Calculated properties

compound & space group & system & method & remark & result \\
\hline
Ba3Zr2S7 & I4/mmm & electrons & r2SCAN+SOC & The undoped crystal's own electrons and holes change the coefficient by 10 μV/K or more up to 10¹⁸ per cm³ at 900 K, and the second set's often at heavier doping and lower temperature too. Those values hang on the gap, and on giving electrons and holes the same relaxation time. r2SCAN usually makes a gap too narrow. HSE06 gives these bands a gap of 1.24 eV & thermoelectric power at 300 K and a carrier density of 1e+18 cm⁻³ -431 μV/K; thermoelectric power at 300 K and a carrier density of 1e+19 cm⁻³ -237 μV/K; thermoelectric power at 300 K and a carrier density of 1e+20 cm⁻³ -82 μV/K \\
Sr2SiSe2S2 & P21/m & electrons & r2SCAN+SOC & - & thermoelectric power at 300 K and a carrier density of 1e+18 cm⁻³ -511 μV/K; thermoelectric power at 300 K and a carrier density of 1e+19 cm⁻³ -314 μV/K; thermoelectric power at 300 K and a carrier density of 1e+20 cm⁻³ -132 μV/K; thermoelectric power at 300 K and a carrier density of 1e+21 cm⁻³ -52 μV/K \\
K2NiF4-type Rb$_{2}$MgF$_{4}$ & - & holes & r2SCAN+SOC & The holes are so heavy that they may hop rather than move in bands, which the calculation assumes & thermoelectric power at 300 K and a carrier density of 1e+18 cm⁻³ 846 μV/K; thermoelectric power at 300 K and a carrier density of 1e+19 cm⁻³ 648 μV/K; thermoelectric power at 300 K and a carrier density of 1e+20 cm⁻³ 450 μV/K; thermoelectric power at 300 K and a carrier density of 1e+21 cm⁻³ 257 μV/K \\
Ba$_{5}$Ti$_{2}$N$_{6}$ & P$\bar{1}$ & holes & HSE06+SOC & - & thermoelectric power at 300 K and a carrier density of 1e+18 cm⁻³ 704 μV/K; thermoelectric power at 300 K and a carrier density of 1e+19 cm⁻³ 505 μV/K; thermoelectric power at 300 K and a carrier density of 1e+20 cm⁻³ 307 μV/K; thermoelectric power at 300 K and a carrier density of 1e+21 cm⁻³ 110 μV/K \\
Ba8As5F & I-4 & holes & HSE06+SOC & - & thermoelectric power at 300 K and a carrier density of 1e+18 cm⁻³ 496 μV/K; thermoelectric power at 300 K and a carrier density of 1e+19 cm⁻³ 301 μV/K; thermoelectric power at 300 K and a carrier density of 1e+20 cm⁻³ 133 μV/K; thermoelectric power at 300 K and a carrier density of 1e+21 cm⁻³ 39 μV/K \\
HgZn3S4 & Pmn21 & holes & HSE06+SOC & - & thermoelectric power at 300 K and a carrier density of 1e+18 cm⁻³ 506 μV/K; thermoelectric power at 300 K and a carrier density of 1e+19 cm⁻³ 314 μV/K; thermoelectric power at 300 K and a carrier density of 1e+20 cm⁻³ 156 μV/K; thermoelectric power at 300 K and a carrier density of 1e+21 cm⁻³ 63 μV/K \\
YPO4·2H2O & C2/c & holes & r2SCAN+SOC & The holes are so heavy that they may hop rather than move in bands, which the calculation assumes & thermoelectric power at 300 K and a carrier density of 1e+18 cm⁻³ 789 μV/K; thermoelectric power at 300 K and a carrier density of 1e+19 cm⁻³ 590 μV/K; thermoelectric power at 300 K and a carrier density of 1e+20 cm⁻³ 393 μV/K; thermoelectric power at 300 K and a carrier density of 1e+21 cm⁻³ 202 μV/K \\
potassium dihydrogen phosphate & P$\bar{1}$ & holes & r2SCAN+SOC & The holes are so heavy that they may hop rather than move in bands, which the calculation assumes & thermoelectric power at 300 K and a carrier density of 1e+18 cm⁻³ 740 μV/K; thermoelectric power at 300 K and a carrier density of 1e+19 cm⁻³ 541 μV/K; thermoelectric power at 300 K and a carrier density of 1e+20 cm⁻³ 342 μV/K; thermoelectric power at 300 K and a carrier density of 1e+21 cm⁻³ 137 μV/K \\
AuAlTe & C2/m & conduction-band electrons & HSE06+SOC & - & thermoelectric power at 300 K and a carrier density of 1e+18 cm⁻³ -9 μV/K; thermoelectric power at 300 K and a carrier density of 1e+19 cm⁻³ -9 μV/K; thermoelectric power at 300 K and a carrier density of 1e+20 cm⁻³ -13 μV/K; thermoelectric power at 300 K and a carrier density of 1e+21 cm⁻³ -26 μV/K \\
Ba$_{4}$Zr$_{3}$TiO$_{12}$ & I4mm & conduction-band electrons & r2SCAN+SOC & - & thermoelectric power at 300 K and a carrier density of 1e+18 cm⁻³ -557 μV/K; thermoelectric power at 300 K and a carrier density of 1e+19 cm⁻³ -363 μV/K; thermoelectric power at 300 K and a carrier density of 1e+20 cm⁻³ -194 μV/K; thermoelectric power at 300 K and a carrier density of 1e+21 cm⁻³ -74 μV/K \\
Sr$_{2}$Zr$_{3}$O$_{8}$ & C2/m & holes & r2SCAN+SOC & - & thermoelectric power at 300 K and a carrier density of 1e+18 cm⁻³ 685 μV/K; thermoelectric power at 300 K and a carrier density of 1e+19 cm⁻³ 487 μV/K; thermoelectric power at 300 K and a carrier density of 1e+20 cm⁻³ 292 μV/K; thermoelectric power at 300 K and a carrier density of 1e+21 cm⁻³ 122 μV/K \\
Cd$_{2}$GeSiAs$_{4}$ & I$\bar{4}$ & holes & r2SCAN+SOC & The undoped crystal's own electrons and holes change the coefficient by 10 μV/K or more up to 10¹⁸ per cm³ at 900 K, and the second set's often at heavier doping and lower temperature too. Those values hang on the gap, and on giving electrons and holes the same relaxation time. r2SCAN usually makes a gap too narrow. HSE06 gives these bands a gap of 1.01 eV & thermoelectric power at 300 K and a carrier density of 1e+18 cm⁻³ 353 μV/K; thermoelectric power at 300 K and a carrier density of 1e+19 cm⁻³ 192 μV/K; thermoelectric power at 300 K and a carrier density of 1e+20 cm⁻³ 103 μV/K; thermoelectric power at 300 K and a carrier density of 1e+21 cm⁻³ 44 μV/K \\